First-principles data

1. Zr2TiSe3Te3 [Cm], bismuth incorporated on the selenium sublattice (next to 3 Zr), 1 in every 9 substituted: rVV10 DOS within ~0.4 eV of E_F 0.422 states/eV per atom
2. HfNbInC [P-3m1], neutral C vacancy (next to 6 Nb), 32-atom cell: r2SCAN+SOC DOS within ~0.4 eV of E_F 0.463 states/eV per atom
3. TaW5Mo2 [Pbam], neutral vacant tungsten site (site 1 of 3), 32-atom simulation cell: optB88-vdW DOS within ~0.4 eV of E_F 0.573 states/eV per atom
4. ZrMnP [Pnma], Hf substituting for Zr, 25% Hf: OFR2 DOS within ~0.4 eV of E_F 0.416 states/eV per atom, spin polarization around the Fermi energy -21.92 %, cell spin magnetic moment 7.767 Bohr magnetons, largest single-site spin moment (m_max) 2.100 Bohr magnetons
5. B2 TiRu [Pm-3m], nickel incorporated on the titanium sublattice, 1 in every 16 substituted: WC DOS within ~0.4 eV of E_F 0.452 states/eV per atom, spin polarization around the Fermi energy -8.35 %, cell spin magnetic moment 1.234 Bohr magnetons, largest single-site spin moment (m_max) 0.591 Bohr magnetons
6. pyrite-type PdSe2, titanium incorporated on the palladium sublattice, 1 in every 8 substituted: r2SCAN+SOC DOS within ~0.4 eV of E_F 0.620 states/eV per atom
7. InSb3SeTe5 [R3m], neutral selenium on the antimony site (site 3 of 3), 40-atom simulation cell: mBEEF (remark: doubtful) DOS within ~0.4 eV of E_F 0.197 states/eV per atom
8. Sr2Ga3Al5 [C222], zinc incorporated on the aluminum sublattice (site 2 of 4), 1 in every 15 substituted: HSEsol DOS within ~0.4 eV of E_F 0.201 states/eV per atom
9. Ta3Ti2C5 [R-3m], Nb substituting for Ti, 25% Nb: PBEsol DOS within ~0.4 eV of E_F 0.300 states/eV per atom
10. Ti4N3 [Cmmm], neutral titanium self-interstitial, 28-atom simulation cell: HSE06 DOS within ~0.4 eV of E_F 0.367 states/eV per atom
11. Ag5Al2 [P-1], gallium incorporated on the aluminum sublattice, 1 in every 8 substituted: WC DOS within ~0.4 eV of E_F 0.277 states/eV per atom
12. Sc4Se3S [Cmmm], B substituting for Se (site 2 of 2), 1 in 12: HSEsol DOS within ~0.4 eV of E_F 0.370 states/eV per atom
13. Ti2PtPd [Cmmm]: HSE06 DOS within ~0.4 eV of E_F 0.842 states/eV per atom
14. YFe6Ga6 [Immm], neutral vacant iron site (site 2 of 2), 26-atom simulation cell: HSE06 DOS within ~0.4 eV of E_F 0.352 states/eV per atom, spin polarization around the Fermi energy -15.30 %, cell spin magnetic moment 28.77 Bohr magnetons, largest single-site spin moment (m_max) 2.968 Bohr magnetons
15. AlB2-type MgB2: optB88-vdW DOS within ~0.4 eV of E_F 0.225 states/eV per atom
16. Cu3BiS4 [P-43m]: r2SCAN DOS within ~0.4 eV of E_F 0.588 states/eV per atom